Calculated properties

PET-OMAD-S (machine-learned potential) gives YSc2AlN4 (I4/mmm) (remark: without LO-TO splitting) a highest-frequency Γ mode without LO–TO splitting of 541 1/cm.
PBEsol gives AgCuAl (P3m1) (remark: without LO-TO splitting) a highest-frequency Γ mode without LO–TO splitting of 295 1/cm.
PBE gives PdNiSi2 (P21/m) (+4.5% biaxial strain parallel to (001), zero out-of-plane strain) a mean nearest-neighbor separation of 2.397 Å, a min. Pd–1NN distance of 2.499 Å and a longest center-to-vertex distance in the Pd coordination polyhedron of 2.954 Å.
PBE predicts that In6PSb5 (P-4m2) has a formation energy of -0.12 eV atom⁻¹.
PBE0@PBE gives SrCaZr2O6 (Imm2) a calculated energy gap of 6.43 eV.
PBE predicts that ordered In0.5Sc0.5N (P3m1) (remark: doubtful: it includes the strain energy of another functional's geometry) has a formation energy of -0.77 eV atom⁻¹.
PBEsol gives Ta2Zr3MoC6 (P3m1) a mean atomic volume of 11.6 Å³/atom.
PBE predicts that SnGeO3 (C2/c) has a mass per unit volume of 5.155 g/cm^3, a mean nearest-neighbor separation of 1.854 Å, a lattice parameter a of 11.07 Å, a lattice parameter b of 10.04 Å, a lattice parameter c of 5.724 Å and a conventional-cell β of 104.1 °.